formula & space group & system & method & remark & result \\
\hline
CoRh2Te2Se2 & Imma & - & PET-OMAD-S (machine-learned potential) & without LO-TO splitting & top zone-centre optical mode 272 cm-1 \\
Co2GaGe & Fm-3m & +0.75% uniaxial deformation along [111] & PET-OMat-S (machine-learned potential) & - & cell volume per atom 12.2 Å3/atom \\
Cu3I2ClBr6 & C2/m & - & LDA & doubtful: it includes the strain energy of another functional's geometry & formation energy per atom -0.42 eV atom⁻¹ \\
Mo2VTe4 & P-1 & cell parameters taken from Ti2VTe4 & GGA-PBEsol & - & DOS within ~0.4 eV of E_F 0.797 states/eV per atom; maximum spin magnetic moment on a single atom 1.973 μB \\
Y2ReRu2 & Immm & - & LDA & - & cell volume per atom 19.2 Å3/atom \\
CGeSi3 & Imm2 & - & PET-OMat-S (machine-learned potential) & - & cell volume per atom 16.2 Å3/atom \\
Ta3Ni4 & I4/mmm & (110) in-plane biaxial strain of -1.6% & HSE & - & calculated energy band gap 0.00 eV \\
MgZnSSe & Pm & -0.8% biaxial strain in the (001) plane & GW (G₀W₀@r2SCAN) & - & calculated energy band gap 3.62 eV \\